Computed values

According to optB88-vdW, rhombohedral SnPb4SeTe4 (11-20) in #166 (4.5 Å thick) (remark: doubtful: it includes the strain energy of another functional's geometry) has a specific surface energy of 0.32 J m-2.
At the mBEEF level, a neutral Pd_Fe center (next to 2 Fe, 4 Ni, 4 Pd and 2 Pt) in monoclinic Ni2Pd2PtFe3 in #8 (32-atom cell, μi = μi(pure element)) (remark: doubtful: it includes the strain energy of another functional's geometry) shows a defect formation enthalpy ΔHf of 0.44 eV.
According to r2SCAN+SOC, rhombohedral Pt2La3 in #148 has a DOS within ~0.4 eV of EF of 0.894 states/eV per atom.
According to SCAN, a neutral V_As center (site 1 of 3) in rhombohedral Al5GaPAs5 in #146 (24 atoms per supercell) has a maximum site-projected spin moment of 0.078 μB.
At the optB88-vdW level, Hf2TiRh3 in P4/mmm shows a DOS within ~0.2 eV of EF of 1.023 states/eV per atom.
According to HSE, a neutral V_N center (site 6 of 6) in trigonal NbTiZr4N6 in #156 (48 atoms per supercell) has a DOS within ~0.4 eV of EF of 0.306 states/eV per atom.
According to r2SCAN+SOC, a Ge_Al center in tetragonal Al4Pt4Sr3 in #121 (site fraction 1/12) has a DOS within ~0.4 eV of EF of 0.396 states/eV per atom.
According to r²SCAN, a La_Sr center (next to 1 Br, 2 Cl and 3 P) in monoclinic ordered Sr2PCl0.5Br0.5 in #10 (site fraction 1/16) has a lattice constant a of 7.656 angstrom, a unit-cell parameter b of 4.426 angstrom, a lattice constant c of 7.667 angstrom, an average distance from the impurity site to the 6 nearest atoms of 3.099 angstrom and a relative variation of the volume per atom of -1.419 %.